Calculated properties

Formula; Space group; Functional; Theoretical direct QP gap (G₀W₀+SOC) [eV]; Theoretical E_g,dir − E_g (G0W0+SOC) [eV]
Mg2Ga2O5; Ima2; G0W0 from r2SCAN (with r2SCAN's spin-orbit coupling added); 4.68; 0.00
Zn2SeS; P-4m2, #115; G0W0 from r2SCAN (with r2SCAN's spin-orbit coupling added); 3.01; 0.00
α-PbSnF4; -; G0W0 from r2SCAN (with r2SCAN's spin-orbit coupling added); 5.39; 0.04
Ti3SnO8; Cmmm, #65; G0W0 from r2SCAN (with r2SCAN's spin-orbit coupling added); 3.45; 0.00
Tl2MgSiTe4; I-42m, #121; G0W0 from r2SCAN (with r2SCAN's spin-orbit coupling added); 1.31; 0.00
TlIn5Se7; P2_1/m, #11; G0W0 from r2SCAN (with r2SCAN's spin-orbit coupling added); 0.95; 0.00
Cd2ZnTe2Se; Cmc21; G0W0 from r2SCAN (with r2SCAN's spin-orbit coupling added); 1.90; 0.00
Ba2ZnAs2; Ibam; G0W0 from r2SCAN (with r2SCAN's spin-orbit coupling added); 1.44; 0.12